Calculated properties

PET-MAD-S 1.6 (machine-learned potential) gives CaAu4P2 in Cmmm an incompressibility of 97 GPa.
PET-OMat-S (machine-learned potential) predicts that trigonal IrGe4 in P3121 (-3% isotropic strain within the (0001) plane) has an energy relative to the unstrained structure of 23.52 meV per atom and an average in-plane normal stress (+ tensile, − compressive) of -7.212 GPa.
PBEsol predicts that monoclinic TiMnO4 in P21/c (-1% isotropic strain within the (001) plane) has an electron band mass of 0.61 m₀.
LDA gives PbMg2Se3 in P21/m (remark: doubtful) an electron band mass of 0.22 m₀.
rVV10 gives triclinic C4H4Br2 in P-1 (with the lattice vectors of C4H4I2) a harmonic mean of the directional hole effective masses of 3.755 m₀.
PBEsol gives monoclinic CaCoS2O8 in C2/m (uniaxial strain ε = +0.5% along [100]) a magnetic moment per atom of 0.25 μB/atom.
PBEsol gives monoclinic CMn2 in C2/m (parallel magnetic moments) an average DOS within approximately ±0.4 eV of the Fermi level of 1.020 states/eV per atom, a spin polarisation of the electronic states near the Fermi level of 40.50 % and a largest local spin magnetic moment μ_spin of 1.646 Bohr magnetons.
HSE06 predicts that orthorhombic YHfNO2 in I212121 has a V/N of 12.9 A^3/atom.
LDA (VWN) gives tetragonal RhPdIn2 in P4/mmm (relaxed from P4/mmm polymorph 2) (remark: doubtful: it includes the strain energy of another functional's geometry) a ΔE relative to P4/mmm (form 1) of -3.75 meV per atom.
LDA gives W2TiMoTe8 in P3m1 (+0.8% uniaxial strain along [1-100]) an average DOS within approximately ±0.4 eV of the Fermi level of 0.286 states/eV per atom.
TASK gives Mn3Rh in P-4m2 (+5.4% shear strain between [001] and [110]) a magnetic moment per atom of 0.00 μB/atom.
HSE06 predicts that Sc3Au2Zn2Ge2 in Cm has a computed bandgap of 0.00 eV.
WC predicts that hexagonal SiP2O7 in P63/m (+2% biaxial (0001) strain at constant perpendicular cell length) has a computed bandgap of 5.77 eV.
HSE06 predicts that Ni3Pd6Sn2Bi in P3m1 has a formation energy from the elements of -0.36 eV per atom.
mBJ gives monoclinic Zn2Pb2GeO8 in C2/m (with the lattice vectors of Zn2Sn2GeO8) (remark: doubtful) a harmonic mean of the directional hole effective masses of 2.048 m₀.
LDA gives tetragonal ordered Si0.5Sn0.5 in I-4 (+0.8% isotropic strain within the (001) plane) a harmonic mean of the directional hole effective masses of 0.085 m₀.